First-principles data

crystal, case, functional, Bader charge of the Ta atom in charge state +2 [e], Bader charge of the Ta atom in charge state +1 [e]
tetragonal SnO, point defect Ta_{Sn}, r²SCAN+rVV10, 2.27, 2.02